DFT-PBEsol gives Rh on W's site at the 1/2⟨111⟩ screw dislocation in W (space group Im-3m) (Burgers vector 1/2⟨111⟩, line along ⟨111⟩, one defect per 8.2 Å of line) a distance between Rh and its closest neighboring atom in the bulk of 2.75 Å and a Löwdin atomic charge on Rh (bulk) of 0.24 e. DFT (r2SCAN) gives a single Rh impurity in hydrogenated a-SiC with 42% H (for q = +1, averaged over cells with only the lowest-energy site of each counted) (remark: this method missed its lab check; the glass is a bond-switching model) a nearest-neighbour distance from Rh of 1.67 Å. DFT (r2SCAN) gives rhodium interstitial in amorphous InGaZnO4 (for q = +3, averaged over cells with only the lowest-energy site of each counted) (remark: this method missed its lab check; a learned potential made the glass) a nearest-neighbour distance from Rh of 2.02 Å. DFT (r2SCAN) gives an extra Rh atom in fluorosilicate glass (SiOF) with 7% F (charge +1, mean over cells' lowest sites) (remark: this method missed its lab check; the glass is a bond-switching model) a nearest-neighbour distance from Rh of 2.33 Å.